We ran rev-vdW-DF2 on the bond scission of adsorbed CH3C(CH2)OH that gives CH3C(CH)OH* and H* on ruthenium (10-15) and found that its C-H distance in the transition state (breaking bond) is 1.59 Å, its magnitude of the transition state's imaginary frequency (rigid slab) is 853 cm-1, its net Bader charge on the adsorbate in the transition state is -0.36 e and its zero-point correction to the forward barrier is -0.15 eV.